Formula & Symmetry & Theory & Result \\
\hline
Na2Sr2Ti4VSi2O16(PO4) & C2 & r2SCAN meta-GGA & largest longitudinal piezoelectric stress coefficient 7.79 C/m²; largest longitudinal piezoelectric strain coefficient 53.0 pC/N; largest longitudinal piezoelectric voltage coefficient 47.2 mV m/N; largest piezoelectric shear coefficient 69.2 pC/N; hydrostatic piezoelectric coefficient 32.6 pC/N; largest coupling of a longitudinal thickness vibration 26.0 % \\
Hf$_5$Ga$_2$N$_3$ & No. 166 & DFT-LDA & depth of absorption at 30.4 nm by TDDFT 7.3 nm; depth of absorption at 58.4 nm by TDDFT 12.4 nm; reflectance at 30.4 nm by TDDFT 2.93 %; reflectance at 58.4 nm by TDDFT 9.9 % \\
Sr2N & R-3m & DFT (PBEsol) & energy of formation -0.6 eV per atom \\
PtCa$_2$Te & No. 225 & r2SCAN meta-GGA & calculated band gap 0.7 eV \\